DFT results

[transition-state theory on optB88-vdW//r2SCAN+rVV10] clean TiN(100), reaction MoO2Cl2 → MoO2Cl* + Cl* at a full inhibitor layer of pyridine (bound by pyridine → C5H4N* + ½ H2; 4.5 per nm²), 1.78 nm² periodic slab, gas held at 10 Pa (remark: not checked against measurements; from a constrained structure, not a true saddle; the top may be a constrained point on the way into the layer; with estimated vibrations): log kb (base 10, backward reaction, s⁻¹) at 400 °C = 4.0
[transition-state theory on r2SCAN+rVV10] clean W(110), reaction CH3O3S* → CH3O2S* + O* at a full inhibitor layer of methanesulfonic acid (bound by MeSO3H → CH3SO3* + ½ H2; 6.1 per nm²), cell footprint 1.48 nm² (remark: this method missed its lab check on layers' densities and losses; the products may lie far above their lowest places; with estimated vibrations): log kb (base 10, backward reaction, s⁻¹) at 250 °C = -10.8
[transition-state theory on HSE06-D3(BJ)//r2SCAN+rVV10] amorphous HfO2 surface bearing 6.7 OH groups per nm², reaction O-H* + HfI4 → O-HfI3* + HI at a full inhibitor layer of bis(dimethylamino)dimethylsilane (bound by SiMe2(NMe2)2 + H* → SiC4H12N* + C2H7N; 1.7 per nm²), less one molecule per cell,, 1.19 nm² periodic slab, gas held at 10 Pa (remark: not checked against measurements; from a constrained structure, not a true saddle; one patch of a glass that a learned potential made; other bonds change too; the top may be a constrained point on the way into the layer; with estimated vibrations): log kb (base 10, backward reaction, s⁻¹) at 250 °C = 2.3